Task: estimate the ωB97X-D3(BJ) result for the reactant complex of the gas-phase protolysis Sn(CH3)2F2 + HF → Sn(CH3)F3 + CH4 (singlet).
Answer: length of the Sn–C bond that is cleaved in the reaction 2.10 Å, MBO(Sn–C) for the bond broken during the reaction 1.09, length of the H–F bond that is cleaved in the reaction 0.95 Å, MBO(H–F) for the bond broken during the reaction 0.87, d(Sn–F) for the bond formed by the reaction 3.00 Å and Mayer bond index of the Sn-F bond that the reaction creates 0.11